Formula	Symmetry	System	Method	Remark	Result
AlN(10-10), with one NH2 on each top Al and one H on each top N	-	surface Al atom (bonded to 4 N; 2.7 Å below the surface's top heavy atom; one of 6 alike)	PBEsol ΔSCF on r2SCAN+rVV10 geometries	its lab check passed, but had no case like this	ΔBE(Al 2p3/2) vs. the substrate peak 0.15 eV
bare Ru(0001) surface	-	reaction Ru(dmbd)(CO)3 → C9H9O3Ru* + H* (by C-H scission; Ru(dmbd)(CO)3 = tricarbonyl(2,3-dimethylbutadiene)ruthenium) at a full inhibitor layer of butanal (bound by butanal → C4H7O* + ½ H2; 3.8 per nm²), less one molecule per cell,, 1.57 nm² cell	rev-vdW-DF2//r2SCAN+rVV10	not checked against measurements	transition-state energy referenced to the reactants at infinite separation 0.19 eV; E_a from the adsorbed state 0.89 eV; E_TS(inhibited) − E_TS(uninhibited), each at its best site 3.37 eV; energy change of reaction from isolated reactants to adsorbed products -0.49 eV
MgO/BeO superlattice (rock salt, (110) orientation)	-	5 and 1 cation planes in turn, stress-free, space group Pm, pseudocubic axes a ≤ b	PBEsol on r2SCAN+rVV10 geometries	not checked against measurements	average a-axis dynamical effective charge of magnesium 1.97 e; bb component of the Born effective charge tensor averaged over Mg sites 1.97 e; Born effective charge along c averaged over all Mg ions 1.98 e; average a-axis dynamical effective charge of beryllium 1.84 e; bb component of the Born effective charge tensor averaged over Be sites 1.84 e; Born effective charge along c averaged over all Be ions 1.73 e
amorphous InGaZnO4 with a surface OH density of 6.9 nm⁻²	-	Zr atom (in Cl2HOZr; bonded to O and 2 Cl, and to 2 O of the surface) of the adsorbed product of the step O-ZrCl3* + H2O → O-ZrCl2(OH)* + HCl (earlier: ZrCl4 binds at O-H and loses Cl as HCl), coverage 0.86 per nm²	PBEsol ΔSCF on r2SCAN+rVV10 geometries	its lab check passed, but had no case like this; one small patch, and a learned potential made the glass; the surface is metastable, as it has a lower form; its calibration, in a metal, may not carry over; the product may have lower forms; less sure for a transition metal in a compound	Zr 3d5/2 BE (vs. E_vac of the adsorbate-free surface, one-point calibration to experiment) 185.91 eV
interstitial O2 molecule in amorphous In-Ga-Zn oxide (In:Ga:Zn = 2:1:3)	-	Fermi level at the conduction band minimum, against O2 gas	HSE06 (relaxed in HSE06)	a learned potential made the glass; not checked against measurements, and a related check on crystals missed; without dispersion	standard deviation of the formation energy across sites adjacent to voids in charge state 0 0.57 eV; standard deviation of the formation energy across sites adjacent to voids in charge state -1 0.39 eV; standard deviation of the formation energy across sites adjacent to voids in charge state -2 0.31 eV
Al-terminated γ-TiAl(110) surface with one topmost-layer Al atom replaced by Ta	-	indices of the four-atom cell	BEEF-vdW on rescaled rev-vdW-DF2 geometries	the same calculation in rev-vdW-DF2 missed its lab check on pure metals	E_sub (Ta replacing Al, solid Ta and Al as references) 1.72 eV; E_segr from a like site at 5.5 Å depth to this site (negative if exothermic) 0.64 eV
a-In-Ga-O (cation ratio In:Ga = 1:5)	-	O atom (bonded to 2 In and 2 Ga; 3.91 Å from the defect) at interstitial H (charge -1; as H on metal; nearest metals Ga at 1.6 Å, Ga at 2.0 Å, Ga at 2.4 Å, In at 3.1 Å and Ga at 3.2 Å)	r2SCAN meta-GGA	such values missed their lab check; a learned potential made the glass; usually not the lowest form at this charge; the sign means little, as η is near 1	electric quadrupole coupling constant C_Q of the O-17 nucleus 2.96 MHz; η_Q 0.90
aluminium antimonide	F-43m, no. 216	(111) ISF, under 2% compressive biaxial strain in the plane	PBEsol on r2SCAN geometries	not checked against measurements	fault energy per unit area 12.6 mJ/m²
polar-oriented Al0.25Ga0.75N with Si3N4 overlayers	-	N atom (bonded to 2 Si at 1.64 to 1.65 Å with an angle of 137°; 3.0 Å from the defect's centre; 3.7 Å into the amorphous Si3N4 from the interface at the N face (000-1) of Al0.25Ga0.75N) at an N vacancy (charge -1; 1.8 Å into the amorphous Si3N4 from the interface at the N face (000-1) of Al0.25Ga0.75N) in a stack	HSE06 hybrid DFT	one small model of the interface	q_N (IAO, ground state) -1.17 e
dissociation of adsorbed Si2H6 into 2 adsorbed SiH3 on Mo(110) at an O precoverage of 10.7 nm⁻²	-	1.12 nm² cell	r2SCAN+rVV10//rev-vdW-DF2	the same calculation in rev-vdW-DF2 missed its lab check on clean surfaces' barriers; the layer rearranges into a higher form than its reference, and a lower one may exist; an adsorbate has partly split; an adsorbed state may be short-lived; it may split as it lands; the layer has a lower arrangement that the search missed	intrinsic activation energy of the surface step, from the adsorbed reactant 0.64 eV
SrO/BaO superlattice (rock salt, (001) orientation)	-	2 and 1 cation planes in turn, stress-free, space group I4/mmm, pseudocubic axes a ≤ b	r2SCAN+rVV10	this method missed its lab check	soft-mode frequency along the a axis 155 cm^-1; soft-mode wavenumber along b 155 cm^-1; soft-mode frequency along the c axis 117 cm^-1; Δε_soft/ε_ion along a 0.83; soft-mode share of the b-axis lattice permittivity 0.83; soft-mode fraction of the ionic dielectric constant along c 0.85
adsorbed ScCl3 on Al/Sc-terminated Al3Sc(111)	-	-	rev-vdW-DF2	-	change in zero-point energy upon adsorption 0.02 eV; adsorbate net charge from Bader charge analysis -0.62 e; Δφ on adsorption at 1.16 nm² per adsorbate 0.31 eV; wavenumber of the stiffest harmonic adsorbate mode 288 cm^-1
MeSH adsorbed on bare W(110)	-	coverage 0.88 per nm², intact	r2SCAN+rVV10	at best metastable, as a reacted form is lower in r2SCAN+rVV10	substrate deformation energy E_def,sub 0.11 eV; adsorbate preparation energy 0.02 eV; interaction energy between the distorted adsorbate and distorted surface -2.02 eV; nonlocal vdW term of the adsorption energy -0.34 eV; change in zero-point energy upon adsorption 0.05 eV; maximum adsorbate vibrational wavenumber (harmonic approximation) 3147 cm^-1
quartz (silicon(IV) oxide)	P3_221, no. 154	point defect B(Si), charge 0, spin 1/2, about C1 symmetry, nucleus: Si with 4 O at 1.60 to 1.66 Å, 1.66 Å from the atom with the most spin	HSE06 hybrid DFT	-	net spin within the atom's Voronoi cell -0.002 electrons; site-projected net spin of s character (PAW sphere) -0.005 electrons; p-orbital spin population in the atom's PAW sphere -0.009 electrons; atomic d spin population ρ_d (PAW sphere) 0.004 electrons
the second transition state in the aqueous cleavage of the Si-O bond of Si(OH)3-OSi(OH)3 (a cluster model of SiO2) by OH⁻	-	no further explicit waters, etchant at 1 mol/L, associative path; at this point: Si-O breaks	B3LYP-D4/C-PCM	-	distance between the central Si and the leaving O 2.257 angstrom; imag. freq. (abs. value) 181 cm^-1
gaseous TaClBr	-	name: bromochlorotantalum	ωB97M-V//ωB97X-D3(BJ)	a ground state's spin is unsure	Ta 5d character of the orbital vacated on vertical ionization 97 %; RMS radius of the vertically ionized orbital 1.3 angstrom
amorphous Si3N4 with 4.3 NH2 and 4.3 NH per nm²	-	reaction N-H* + Ru(tmm)(CO)3 → N-Ru(CO)3(tmm·H)* (Ru(tmm)(CO)3 = tricarbonyl(trimethylenemethane)ruthenium) at a full inhibitor layer of CF3COOH (bound by CF3COOH + NH2* → C2O2F3* + NH3; 3.4 per nm²), 1.16 nm² cell, gas at 10 Pa	transition-state theory on r2SCAN+rVV10	not checked against measurements; from a constrained structure, not a true saddle; its edge-sharing tetrahedra may be unusually reactive; one patch of a glass that a learned potential made; the product can fall back, so it assumes a further step that takes 1 s; the slab has a lower form; the true top may be higher; with estimated vibrations	log10 of the site-normalized net reaction rate in s⁻¹ at 150 °C, with competing channels neglected -21.0; log10 of the site-normalized net reaction rate in s⁻¹ at 250 °C, with competing channels neglected -19.6; log10 of the site-normalized net reaction rate in s⁻¹ at 350 °C, with competing channels neglected -18.6
polar orthorhombic (Pca21) HfO2	-	(101) film at +1% biaxial strain	HSE06 on r2SCAN+rVV10 geometries	not checked against measurements	calculated band gap 6.1 eV
gas-phase dissociative ionization e⁻ + SiHEt → SiEt + H⁺ + 2 e⁻	-	-	B2GP-PLYP-D3(BJ)//ωB97X-D3(BJ)	not checked against measurements	thermochemical threshold at 0 K 16.66 eV
the gas-phase dissociative ionization e⁻ + nBuSH → CH3CH2CH2CHSH⁺ + H + 2 e⁻	-	parent molecule: 1-butanethiol	r2SCAN-D4//ωB97X-D3(BJ)	not checked against measurements	thermochemical threshold at 0 K 10.49 eV
pristine Ir(111)	-	I atom (in HfI3; bonded to Hf, and to Ir of the surface; one of 3 alike) of reacted HfI4 (split into HfI3 (on Ir) and I (on Ir)), coverage 0.98 per nm²	PBEsol ΔSCF on r2SCAN+rVV10 geometries	its lab check passed, but had no case like this; other products may be lower	I 3d5/2 core-electron binding energy (CEBE) from E_F on a scale anchored to one measured line 619.45 eV
Si	Fd-3m	in uniaxial strain normal to (111), lateral lattice held	HSE06 on r2SCAN geometries	on a coarse k-mesh that may miss the band edges	band gap at the r2SCAN maximum stress 0.13 eV
the aqueous equilibrium [Zr(OH)4(H2O)2] + Cl⁻ + H⁺ ⇌ [ZrCl(OH)3(H2O)2] + H2O	-	-	ωB97M-V/C-PCM//B3LYP-D4 with no outer waters and a literature proton hydration energy	not checked against measurements, and ωB97M-V/SMD's mean absolute error on binding constants is 8.1 log units	base-10 logarithm of the equilibrium constant at 25 °C 6.5
amorphous Al2O3 with a surface OH density of 7.2 nm⁻²	-	C atom (bonded to H and 2 C) of intact adsorbed hexafluoroacetylacetone (enol), coverage 0.90 per nm²	r2SCAN on r2SCAN+rVV10 geometries	one small patch, and a learned potential made the glass; the surface is metastable, as it has a lower form	net Bader charge of the carbon atom in the ground state 0.18 e
intrinsic (111) stacking fault in compositionally disordered zinc-blende Zn0.667Mg0.333Se	-	without segregation	HSE06 on r2SCAN geometries	the same calculation in r2SCAN missed its lab check	γ_SF 0.2 mJ/m²
CoSi2	Fm-3m	interstitial Mn	r2SCAN meta-GGA	-	Ω_rel (supercell size: 192 sites) 6.2 Å^3; separation between the defect atom and its nearest Si neighbour 2.45 angstrom; Q_Bader(Mn), defect atom 0.47 e; μ_Mn of the defect atom (local, > 0 if aligned with the cell moment) 2.29 μ_B
gas-phase reaction RuF3 + H2 → RuHF2 + HF	-	-	ωB97M(2)//PBE0-D3(BJ)	not checked against measurements; oxidative addition wasn't searched	enthalpy of activation at 298 K (one step, relative to separated reactants) 44.3 kJ mol⁻¹
zinc-blende cadmium monosulfide	-	point defect Sb(S)	HSE06 hybrid DFT	not checked against measurements	emission linewidth at 300 K for electron capture by the 0 charge state 0.36 eV
a 5-layer stack of WSe2 in AbA CaC AbA BaB AbA stacking	-	sites lettered from the bottom, anions in capitals	r2SCAN+rVV10	not checked against measurements	mean electrostatic potential at the atomic positions in layer 5 referenced to that in layer 4 (bottom layer counted first) -7.2 mV; interlayer electron transfer from layer 4 up to layer 5 0.10 ×10¹² cm⁻²
a-In-Ga-O (cation ratio In:Ga = 1:1)	-	O atom (bonded to 3 In and 1 Ga; 3.92 Å from the defect) at interstitial H (charge +1; as a hydroxyl; nearest metals Ga at 2.5 Å, Ga at 2.7 Å, In at 2.7 Å, In at 2.7 Å and Ga at 2.8 Å)	r2SCAN meta-GGA	such values missed their lab check; a learned potential made the glass	electric quadrupole coupling constant C_Q of the O-17 nucleus -3.75 MHz; η_Q 0.33
zirconium(IV) oxide	P4_2/nmc, no. 137	tetragonal structure, in shear on (010) along [001], other stresses relaxed	r2SCAN meta-GGA	-	length of the most stretched Zr–O bond at 5.2% shear strain 2.554 angstrom; length of the most stretched Zr–O bond at 5.7% shear strain 2.570 angstrom; length of the most stretched Zr–O bond at 6.1% shear strain 2.588 angstrom; length of the most stretched Zr–O bond at 7% shear strain 2.627 angstrom
a single Pt adatom on Pt(111) under 1.5% of biaxial compression	-	-	r2SCAN+rVV10	the program warned about an electronic state	shortest interatomic distance to Pt at the top of the lowest hopping barrier 2.50 angstrom; height above the topmost atom of the clean surface at the saddle point of the lowest-barrier hop 1.92 angstrom; net Bader charge at the saddle point of the lowest-energy hopping path -0.02 e; Hirshfeld spin moment (absolute value) of the diffusing adatom at the top of the lowest hopping barrier 0.00 μ_B